Formula, Symmetry, Method, Result, measured
Na2CdTe2, Ibam, the RPA on formation and cohesion (on r²SCAN's orbitals), cohesive energy in the random-phase approximation 2.37 eV atom⁻¹; formation energy E_f at the RPA level -0.88 eV atom⁻¹, -
zircon (ZrSiO₄), -, the RPA on formation and cohesion (on r²SCAN's orbitals), cohesive energy in the random-phase approximation 6.78 eV atom⁻¹, -
LiScO2, R-3m, the RPA on formation and cohesion (on r²SCAN's orbitals), cohesive energy in the random-phase approximation 5.80 eV atom⁻¹; formation energy E_f at the RPA level -3.23 eV atom⁻¹, -
Cu4I3Br, Pm, the RPA on formation and cohesion (on r²SCAN's orbitals), cohesive energy in the random-phase approximation 2.54 eV atom⁻¹; formation energy E_f at the RPA level -0.33 eV atom⁻¹, -
1T''-NbTe₂, -, the RPA on formation and cohesion (on r²SCAN's orbitals), cohesive energy in the random-phase approximation 4.34 eV atom⁻¹; formation energy E_f at the RPA level -0.54 eV atom⁻¹, -
CuTiSi, "Pnma, no. 62", the RPA on formation and cohesion (on r²SCAN's orbitals), cohesive energy in the random-phase approximation 4.60 eV atom⁻¹, -
RhYSb, "P6₃mc, no. 186", the RPA on formation and cohesion (on r²SCAN's orbitals), cohesive energy in the random-phase approximation 5.27 eV atom⁻¹; formation energy E_f at the RPA level -1.05 eV atom⁻¹, -
α-As₂Te₃, "C2/m, no. 12", the RPA on formation and cohesion (on r²SCAN's orbitals), cohesive energy in the random-phase approximation 2.46 eV atom⁻¹; formation energy E_f at the RPA level 0.00 eV atom⁻¹, "cohesive energy = 2.64 eV per atom (heats of formation), formation enthalpy = -9 kcal/mol, or -0.0781 eV/atom (298 K)"
Ga₃Co₄Fe, "P4/mmm, no. 123", the RPA on formation and cohesion (on r²SCAN's orbitals), cohesive energy in the random-phase approximation 3.88 eV atom⁻¹, -
PdY₂As₂, "P6₃/mmc, no. 194", the RPA on formation and cohesion (on r²SCAN's orbitals), cohesive energy in the random-phase approximation 5.01 eV atom⁻¹, -
Sn₂Pd₂S₁₅, "P1, no. 1", the RPA on formation and cohesion (on r²SCAN's orbitals), cohesive energy in the random-phase approximation 3.10 eV atom⁻¹, -
fluorite-type SrF₂, -, the RPA on formation and cohesion (on r²SCAN's orbitals), cohesive energy in the random-phase approximation 5.19 eV atom⁻¹; formation energy E_f at the RPA level -4.19 eV atom⁻¹, "cohesive energy = 367.1 kcal/mol, or 5.306 eV per atom, formation enthalpy = -1215 kJ/mol, or -4.198 eV/atom (298 K)"
MgB₂C₆, "F222, no. 22", the RPA on formation and cohesion (on r²SCAN's orbitals), cohesive energy in the random-phase approximation 6.19 eV atom⁻¹; formation energy E_f at the RPA level -0.06 eV atom⁻¹, -
Ru₅Nb₃B₂, "P4/mbm, no. 127", the RPA on formation and cohesion (on r²SCAN's orbitals), cohesive energy in the random-phase approximation 6.98 eV atom⁻¹; formation energy E_f at the RPA level -0.49 eV atom⁻¹, -
Si₃B₂₂C₄, "P1, no. 1", the RPA on formation and cohesion (on r²SCAN's orbitals), cohesive energy in the random-phase approximation 5.73 eV atom⁻¹; formation energy E_f at the RPA level -0.05 eV atom⁻¹, -
PtZr₄Si₄, "C2/m, no. 12", the RPA on formation and cohesion (on r²SCAN's orbitals), cohesive energy in the random-phase approximation 6.22 eV atom⁻¹, -
1T-ZrTe2, P-3m1, the RPA on formation and cohesion (on r²SCAN's orbitals), cohesive energy in the random-phase approximation 4.47 eV atom⁻¹, cohesive energy = 4.58 eV per atom (heats of formation)
half-Heusler TiIrSb, F-43m, the RPA on formation and cohesion (on r²SCAN's orbitals), cohesive energy in the random-phase approximation 5.71 eV atom⁻¹, -
MoTiN₂, "P6₃/mmc, no. 194", the RPA on formation and cohesion (on r²SCAN's orbitals), cohesive energy in the random-phase approximation 6.03 eV atom⁻¹, -
TaRu3, Pm-3m, the RPA on formation and cohesion (on r²SCAN's orbitals), cohesive energy in the random-phase approximation 7.15 eV atom⁻¹; formation energy E_f at the RPA level -0.20 eV atom⁻¹, -
BaRh2Si2, P21/c, the RPA on formation and cohesion (on r²SCAN's orbitals), cohesive energy in the random-phase approximation 5.24 eV atom⁻¹; formation energy E_f at the RPA level -0.83 eV atom⁻¹, -
2H delafossite AlAgO₂, -, the RPA on formation and cohesion (on r²SCAN's orbitals), cohesive energy in the random-phase approximation 4.94 eV atom⁻¹; formation energy E_f at the RPA level -2.22 eV atom⁻¹, -
SnTa2O6, C2/c, the RPA on formation and cohesion (on r²SCAN's orbitals), cohesive energy in the random-phase approximation 6.49 eV atom⁻¹, -
YAgO2, P63/mmc, the RPA on formation and cohesion (on r²SCAN's orbitals), cohesive energy in the random-phase approximation 5.48 eV atom⁻¹; formation energy E_f at the RPA level -2.50 eV atom⁻¹, -